Calculated properties

Within DFT-r2SCAN, interstitial F at the coincidence interface of Si-terminated CoSi2(111) with β-Si3N4(0001) (lowest-energy interstitial position, area per solute 0.49 nm², commensurate at 4:1 surface cells, twist angle of 0°, in-plane strains of -1.2% and -1.2% in Si$_{3}$N$_{4}$) (remark: not checked against measurements; an idealized interface, with no sites tried inside the Si3N4; depends on the coverage, as the cell is narrow) is found to have a segregation energy from its most stable form, which pushes one Co off its site into an interstice, in bulk CoSi2 (negative if bound) of -1.81 eV.
Within DFT-r2SCAN, interstitial F at the coincidence interface of Si-terminated CoSi2(111) with bcc Ta(110) (one solute atom per 1.22 nm², matched at 5:8 surface cells, rotated by 24.7°, Ta strained by 0.5% and -1.5%) (remark: not checked against measurements; an idealized interface, with no sites tried inside the Ta) is found to have a segregation energy from its most stable form, which pushes one Co off its site into an interstice, in bulk CoSi2 (negative if bound) (most stable site) of -1.15 eV.